Simulation summary

[r²SCAN with a full core hole] glassy InGaZnO₄, O atom (neighbours Zn at 1.93 Å (which has 4 O), Zn at 2.04 Å (5 O), In at 2.12 Å (5 O)), pristine, quenched model 3, 1 eV broadening, energies calibrated against the measured ZnO peak (remark: not checked against measurements; a learned potential made the glass): O K-edge XAS peak cross-section (1st of 4 peaks) = 0.87 Mb, O K-edge XAS peak cross-section (peak 2 of 4) = 0.73 Mb, oxygen K-edge X-ray absorption cross section at peak 3 of 4 = 0.69 Mb, photoabsorption cross-section σ at O K-edge peak 4 of 4 = 0.37 Mb